Simulation summary

| Formula | Space group | Case | Theory | Remark | Result |
|---|---|---|---|---|---|
| AsBi2Sb3Se4Te5 | - | two-dimensional crystal | HSE06@PBE | - | calculated minimum direct energy gap 1.165 eV |
| Li3Ag | Fm-3m | +2.4% biaxial strain in the (001) plane | BLYP | without LO-TO splitting | highest Γ-point phonon frequency 369 cm^-1 |